Formula, Space group, Functional, Result
monoclinic Na5HF4, "C2/m, #12", r²SCAN, mean bond length at the F site for 6-fold coordination 2.299 Å
monoclinic Na5HClF3, "Cm, #8", r²SCAN, mean bond length at the F site for 6-fold coordination 2.376 Å; mean bond length at the Cl site for 6-fold coordination 2.661 Å
monoclinic K6H4ClF, "C2/m, #12", HSE06, mean bond length at the F site for 6-fold coordination 2.814 Å; mean bond length at the Cl site for 6-fold coordination 3.024 Å
Na5HCl2F2, C2/m, r²SCAN, mean bond length at the F site for 6-fold coordination 2.433 Å; mean bond length at the Cl site for 6-fold coordination 2.686 Å